Computed values

crystal & symmetry & system & theory & remark & D(E) averaged from about 0.2 eV below to about 0.2 eV above E$_F$ [states/eV per atom] \\
\hline
δ-TiH2 & Fm-3m & (111) surface, 7.6 Å film & DFT (PBEsol) & doubtful: the average over energy may be far from the value at the Fermi level itself, and can even change the other way & 0.736 \\
La$_6$PSb$_5$ & C2/m & (010) slab, 13.5 Å slab & HSEsol & - & 0.158 \\